DFT results

Task: estimate the r2SCAN+U result for Ba2TaMoO6 (Fm-3m).
Answer: formation energy per atom -3.1 eV atom⁻¹

Task: estimate the r2SCAN+rVV10 result for HgGe3Si4As2 (C2).
Answer: formation energy per atom 0.1 eV atom⁻¹

Task: estimate the r2SCAN+rVV10 result for 3R-MoS2.
Answer: formation energy per atom -1.0 eV atom⁻¹
When MoS2 (P63/mmc) is measured, the formation enthalpy is -0.954 eV/atom.

Task: estimate the r2SCAN meta-GGA result for scandium hafnium nitride (Sc12Hf4N15) (Im-3m).
Answer: formation energy per atom -2.1 eV atom⁻¹

Q: What does r2SCAN meta-GGA give for Lu2CO (P4/mmm)?
A: The formation energy per atom is -2.0 eV atom⁻¹.

Q: What does r2SCAN+rVV10 give for the Hf-Au compound Hf2Au3 (I4/mmm)?
A: The formation energy per atom is -0.5 eV atom⁻¹.

Task: estimate the r2SCAN meta-GGA result for scandium carbide (Sc3C4) (P2/c).
Answer: formation energy per atom -0.5 eV atom⁻¹

Q: What does r2SCAN meta-GGA give for barium scandium iridium oxide (Ba3Sc2IrO9) (P-3m1)?
A: The formation energy per atom is -2.9 eV atom⁻¹.

Task: estimate the r2SCAN meta-GGA result for TiSi2O6 (C2).
Answer: formation energy per atom -3.1 eV atom⁻¹

Q: What does r2SCAN+D4 give for lithium phosphide (LiP) (P3221)?
A: The formation energy per atom is -0.5 eV atom⁻¹.

Task: estimate the HSE06+D3 result for ZnGa2SiSb4 (Pmn21).
Answer: formation energy per atom -0.1 eV atom⁻¹

Task: estimate the rev-vdW-DF2 result for (SF3)(BF4) (P213).
Answer: formation energy per atom -2.2 eV atom⁻¹
When (SF3)(BF4) (phase not stated) is measured, the formation enthalpy is -2025 kJ/mol (298 K).